Computed values

At the HSE level, ScAlTa2O8 in P1 (remark: doubtful: it includes the strain energy of another functional's geometry) shows an energy of mixing from ScTaO4 and AlTaO4 in the P21 structure of -9.026 meV/atom.